Calculated properties

## Mn5Sn [No. 65]
r2SCAN with spin–orbit coupling results
magnetic anisotropy constant: 0.22 MJ/m³
magnetic anisotropy energy: 0.027 meV per magnetic atom

## tetragonal Pt2Si, dilute C incorporated on the Si sublattice
DFT (r2SCAN) results
remark: with a chemical potential of -1.88 eV for the replaced atom
heat of solution from its element: 3.51 eV

## FePt2Cu3 [No. 70]
r2SCAN with spin–orbit coupling results
orbital moments (spins along c, Fe): 0.084 μB
orbital moments (spins along c, Pt): 0.047 μB
orbital moments (spins along b, Fe): 0.075 μB
orbital moments (spins along b, Pt): 0.040 μB

## TeSe2 [No. 5]
r2SCAN+rVV10 results
rms displacement along one axis at 0 K (Te): 0.042 Å
rms displacement along one axis at 0 K (Se): 0.048 Å

## FeNi [C2/m]
r2SCAN with spin–orbit coupling results
orbital moments (spins along b, Fe): 0.053 μB
orbital moments (spins along [1 0 0.36], Fe): 0.055 μB
orbital moments (spins along [1 0 0.36], Ni): 0.048 μB

## VPd2Pt9 [No. 123]
DFT (r2SCAN) results
Curie temperature: 230 K
mean field temperature: 319 K
Curie Weiss temperature: 319 K
magnon bandwidth: 229 meV

## CdAlSbSe [No. 160]
r2SCAN+rVV10 results
rms displacement along one axis at 298 K (Cd): 0.138 Å
rms displacement along one axis at 298 K (Al): 0.115 Å
rms displacement along one axis at 298 K (Sb): 0.111 Å
rms displacement along one axis at 298 K (Se): 0.118 Å

## CdSn0.733Si0.267P2 [No. 122], random solid solution
hybrid DFT (HSE06) results
calculated gap bowing: 0.63 eV

## Rb2LiAmCl6 [Fm-3m]
r2SCAN+rVV10 results
magnetic moment: 0.60 μB/atom

## V3O7 [No. 4]
r2SCAN+U results
electron density of states mass: 1.4 m_e
effective density of conduction states at 300 K: 4.3e+19 per cm³
distance to the next conduction band of its spin: 0.14 eV
distance to the conduction bottom of the other spin: 0.31 eV
hole mass: 5.2 m_e
hole density of states mass: 4.6 m_e

## PbI2/arsenene vdW heterojunction
r2SCAN+rVV10 with HSE06 band edges results
electron barrier from the lower sheet into the upper: -0.758 eV

## Ni2Pt3Zn [No. 123]
r2SCAN with spin–orbit coupling results
orbital moments (spins along c, Ni): 0.057 μB
orbital moments (spins along a, Ni): 0.024 μB

## Cu2HgSiTe4(110) (I-42m)/Pb2ZrTiO6(100) (I4mm) [perovskite (110)] interface
r2SCAN+rVV10 with HSE06 band edges results
remark: this method missed its lab check
conduction offset (film less substrate): 0.01 eV

## La2IrAu3Al4 [No. 115], 193Ir Mössbauer resonance
DFT (r2SCAN) results
quadrupole splitting (Ir): -1.34 mm/s
field gradient Vzz (Ir): -8.68 ×10²¹ V/m²
field gradient's asymmetry (Ir): 0.00

## Ge7Si25 [No. 1]
r2SCAN with spin–orbit coupling results
remark: The undoped crystal's own electrons and holes change the coefficient by 10 μV/K or more up to 10¹⁹ per cm³ at 900 K, and the second set's often at heavier doping and lower temperature too. Those values hang on the gap, and on giving electrons and holes the same relaxation time. r2SCAN usually makes a gap too narrow. HSE06 gives these bands a gap of 1.04 eV
undoped Seebeck coefficient (600 K): -33 μV/K
undoped Seebeck coefficient (900 K): -2 μV/K

## Sm6IrBr10 [P-1]
r2SCAN+rVV10 results
nearest neighbours (Sm–Ir): 2.68 Å
nearest neighbours (Sm–Br): 2.84 Å

## Li2MnVSe4 [No. 10]
DFT (r2SCAN) results
mean Bader charge (Li): 0.90 e
mean Bader charge (Mn): 1.21 e
mean Bader charge (V): 1.44 e
mean Bader charge (Se): -1.11 e

## LaY2Co6 [No. 191]
r2SCAN with spin–orbit coupling results
magnetic anisotropy constant: -0.67 MJ/m³
magnetic anisotropy energy: -0.11 meV per magnetic atom

## BaRuOF4 [Pbcm]
DFT (r2SCAN) results
rms displacement at 298 K (Ba, a): 0.105 Å
rms displacement at 298 K (Ba, b): 0.094 Å
rms displacement at 298 K (Ba, c): 0.098 Å
rms displacement at 298 K (Ru, a): 0.088 Å
rms displacement at 298 K (Ru, b): 0.072 Å
rms displacement at 298 K (Ru, c): 0.069 Å

## BaCoRhO6 [No. 1]
r2SCAN+U results
rms displacement along one axis at 0 K (Ba): 0.040 Å
rms displacement along one axis at 0 K (Co): 0.037 Å
rms displacement along one axis at 0 K (Rh): 0.033 Å
rms displacement along one axis at 0 K (O): 0.059 Å

## YScIr2Ge4 [Immm], 193Ir Mössbauer spectrum
DFT (r2SCAN) results
quadrupole splitting (Ir): -2.15 mm/s
field gradient Vzz (Ir): -13.5 ×10²¹ V/m²
field gradient's asymmetry (Ir): 0.46

## YBi2O4I [No. 123]
DFT (r2SCAN) results
hole Frohlich coupling: 2.94
hole polaron binding: 123 meV
hole polaron mass: 2.3 m_e

## GeO [No. 29], Mg incorporated on the Ge sublattice
r2SCAN+rVV10 with HSE06 band edges results
remark: further charges may be stable
transition level above valence band (0/-2): 1.90 eV
transition level below conduction band (0/-2): 0.81 eV

## Mn(SO4)2 [No. 2]
r2SCAN+U+rVV10 shifted to the HSE06 gap results
calculated onset above band gap: 0.13 eV
onset of direct absorption at 10 per μm: 2.78 eV
direct absorption at 589 nm: 0.00 per μm
efficiency of an ideal solar cell 0.5 μm thick by direct absorption: 7.9 %